{"compound": "Aurivillius-phase SrBi2Ta2O9", "space_group": "Cmc2_1, orthorhombic", "system": "Ag_Bi defect, atoms exchanged with reservoirs of the pure elements", "method": "rev-vdW-DF2 with HSE06 band edges", "remark": "not checked against measurements", "defect formation energy at mid-gap [eV]": 3.69, "defect charge state q (EF at midgap) [e]": -2}
{"compound": "orthorhombic Sb2Se3", "space_group": "Pnma", "system": "Te on Se's site, on the 4c site with 3 Sb neighbours at a mean 2.87 Å, with the pure elements as reservoirs", "method": "rev-vdW-DF2 with HSE06 band edges", "remark": "not checked against measurements", "defect formation energy at mid-gap [eV]": 0.41, "defect charge state q (EF at midgap) [e]": 0.00}
{"compound": "ordered Mg0.5Zn0.5Se", "space_group": "P-4m2, tetragonal", "system": "Ag_Mg defect, chemically ordered alloy, elemental reservoirs (Δμi = 0 for all species)", "method": "HSE06 hybrid DFT", "remark": "a lower state may be missing; not checked against measurements", "defect formation energy at mid-gap [eV]": 2.88, "defect charge state q (EF at midgap) [e]": -1, "charge-state +1 formation energy (EF at the VB maximum) [eV]": 3.40, "charge-state 0 formation energy (EF at the VB maximum) [eV]": 3.60, "charge-state -1 formation energy (EF at the VB maximum) [eV]": 4.35}
{"compound": "ordered In0.25Al0.75As", "space_group": "P-43m, cubic", "system": "Cr_Al defect, chemically ordered alloy, elemental reservoirs (Δμi = 0 for all species)", "method": "rev-vdW-DF2 with HSE06 band edges", "remark": "not checked against measurements", "defect formation energy at mid-gap [eV]": 2.06, "defect charge state q (EF at midgap) [e]": 0.00}
{"compound": "zincblende BN", "system": "Gd_B defect, atoms exchanged with reservoirs of the pure elements", "method": "rev-vdW-DF2 with HSE06 band edges", "remark": "not converged with the cell's size; the guest's 4f shell is frozen; not checked against measurements", "defect formation energy at mid-gap [eV]": 10.81, "defect charge state q (EF at midgap) [e]": 0.00}
{"compound": "cubic Sc2O3", "system": "Pd_Sc defect, site 8a, first shell 6 × O at 2.12 Å on average, μi = μi(elemental)", "method": "rev-vdW-DF2 with HSE06 band edges", "remark": "not checked against measurements", "defect formation energy at mid-gap [eV]": 8.86, "defect charge state q (EF at midgap) [e]": 0.00}
{"compound": "MgZnO2", "space_group": "Pmc21", "system": "B on O's site, an ordered alloy, on the 2a site with 2 Mg + 2 Zn neighbours at a mean 1.98 Å, with the pure elements as reservoirs", "method": "rev-vdW-DF2 with HSE06 band edges", "remark": "an unsure finite-size correction; not checked against measurements", "defect formation energy at mid-gap [eV]": 4.39, "defect charge state q (EF at midgap) [e]": 3}
{"compound": "α-quartz GeO2", "system": "Li_Ge defect, atoms exchanged with reservoirs of the pure elements", "method": "rev-vdW-DF2 with HSE06 band edges", "remark": "not checked against measurements", "defect formation energy at mid-gap [eV]": 5.43, "defect charge state q (EF at midgap) [e]": -1}
{"compound": "ordered Ga0.25Al0.75P", "space_group": "P-43m, cubic", "system": "Ni_Ga defect, chemically ordered alloy, elemental reservoirs (Δμi = 0 for all species)", "method": "HSE06 hybrid DFT", "remark": "a hybrid suits this metal reservoir poorly; not checked against measurements", "defect formation energy at mid-gap [eV]": 1.41, "defect charge state q (EF at midgap) [e]": -1, "charge-state 0 formation energy (EF at the VB maximum) [eV]": 1.89, "charge-state -1 formation energy (EF at the VB maximum) [eV]": 2.56, "charge-state -2 formation energy (EF at the VB maximum) [eV]": 4.58}
{"compound": "ordered Mg0.25Zn0.75Se", "space_group": "P-43m, cubic", "system": "Hf_Zn defect, chemically ordered alloy, elemental reservoirs (Δμi = 0 for all species)", "method": "r2SCAN with HSE06 band edges", "remark": "not checked against measurements", "defect formation energy at mid-gap [eV]": -0.13, "defect charge state q (EF at midgap) [e]": 2}
{"compound": "tetragonal PbTiO3", "space_group": "P4mm, tetragonal", "system": "Ca_Pb defect, atoms exchanged with reservoirs of the pure elements", "method": "rev-vdW-DF2 with HSE06 band edges", "remark": "not checked against measurements", "defect formation energy at mid-gap [eV]": -4.18, "defect charge state q (EF at midgap) [e]": 0.00}
{"compound": "aluminum antimonide (AlSb)", "space_group": "F-43m, cubic", "system": "Ir_Al defect, atoms exchanged with reservoirs of the pure elements", "method": "HSE06 hybrid DFT", "remark": "a hybrid suits this metal reservoir poorly; not checked against measurements", "defect formation energy at mid-gap [eV]": 2.41, "defect charge state q (EF at midgap) [e]": 0.00, "charge-state +1 formation energy (EF at the VB maximum) [eV]": 1.95, "charge-state 0 formation energy (EF at the VB maximum) [eV]": 2.41, "charge-state -1 formation energy (EF at the VB maximum) [eV]": 3.33, "charge-state -2 formation energy (EF at the VB maximum) [eV]": 4.68}